First-principles data

formula; space group; case; theory; remark; ionization energy [eV]
MgC2; P42/mnm; (100) surface, 7.8 Å film; HISS; -; 7.66
(010)-oriented ferrous pyrophosphate surface; P21/c; thickness t = 4.9 Å; r2SCAN meta-GGA; -; 5.26
Cs3ClBr2; P-3m1; (10-10) surface, 13.0 Å film; DFT (PBEsol); -; 4.85
(010)-oriented Ag2AuGaF6 surface; C2/m; thickness t = 8.5 Å; r2SCAN+D3(BJ)-ATM; -; 6.78
(110)-oriented Rb2TeSe2 surface; Cmc21; thickness t = 6.3 Å; r2SCAN meta-GGA; -; 3.83
BaMgS2; Pmmn; (001) surface, 9.4 Å film; HISS; -; 5.33
CaMnCl4; P2/m; sheet, 1 layer; rVV10; -; 6.60
beta-Co2As2O7; C2/m; (110) surface, 5.0 Å film; r2SCAN+rVV10; -; 6.36
LaAgO; P4/nmm; (100) surface, 10.0 Å film; HISS+SOC; -; 2.35
silver chromium thiophosphate; P2/c; 2D sheet, 1 monolayer; HSE06 hybrid DFT; not the ground state; 6.73
MnC2O6; R-3; sheet, 2 layers; r2SCAN meta-GGA; -; 8.10
Ag2PbBr4; C2/m; (110) surface, 12.7 Å film; DFT (PBEsol); -; 6.28